Computed values

amorphous InGaZnO4 of low density (4.75 g/cm³), Ga atom (bonded to 4 O at 1.82 to 1.88 Å) (the higher in coupling of 2 such), defect-free, quenched sample 7
functional: r2SCAN
remark: such values missed their lab check; a learned potential made the glass
quadrupole coupling C_Q of ⁷¹Ga: 14.0 MHz
field-gradient asymmetry η: 0.54